Formula	Symmetry	Method	Remark	Result	measured
ZnCrF4	P2/c	r2SCAN+U	-	maximum local moment m_max 3.12 Bohr magnetons; saturation magnetization 0.00 T; energy of the lowest non-ferromagnetic order relative to the ferromagnetic state -2 meV per magnetic atom	-
Co4Nb5Ge	C2/m, no. 12	r²SCAN	the magnetic order is undecided	maximum local moment m_max 1.82 Bohr magnetons; saturation magnetization 0.71 T; magnitude of the spin polarization at the Fermi level 34 %	-
Fe3O4	R-3, no. 148	HSE	-	maximum local moment m_max 3.74 Bohr magnetons; saturation magnetization 0.00 T; energy of the lowest non-ferromagnetic order relative to the ferromagnetic state -233 meV per magnetic atom	Fe3O4 (Fd-3m): ordered moment 3.7 μB (powder, for Fe, 298 K, B (octahedral) site, room temperature uncertain); Fe3O4 (magnetite, Fd-3m): saturation magnetisation 0.603 T (298 K)
MnSnVO6	P21/c	r2SCAN+U+rVV10	the magnetic order is undecided	maximum local moment m_max 4.01 Bohr magnetons; saturation magnetization 0.00 T; energy of the lowest non-ferromagnetic order relative to the ferromagnetic state 0.0 meV per magnetic atom	-
Fe3V6B	Cmcm, no. 63	r²SCAN	-	maximum local moment m_max 2.60 Bohr magnetons; saturation magnetization 0.07 T; magnitude of the spin polarization at the Fermi level 11 %	-
Fe2PdAg	P4/mmm	r²SCAN	the magnetic order is undecided	maximum local moment m_max 3.25 Bohr magnetons; saturation magnetization 0.62 T; magnitude of the spin polarization at the Fermi level 13 %; energy of the lowest non-ferromagnetic order relative to the ferromagnetic state -1 meV per magnetic atom	-
Li4Ca7LaNi4N8	P-4	r²SCAN	-	maximum local moment m_max 0.59 Bohr magnetons; saturation magnetization 0.10 T; magnitude of the spin polarization at the Fermi level 100 %; energy of the lowest non-ferromagnetic order relative to the ferromagnetic state 5 meV per magnetic atom	-
WVSi2	P21/m, no. 11	r²SCAN	-	maximum local moment m_max 0.96 Bohr magnetons; saturation magnetization 0.00 T; magnitude of the spin polarization at the Fermi level 0.00 %; energy of the lowest non-ferromagnetic order relative to the ferromagnetic state -7 meV per magnetic atom	-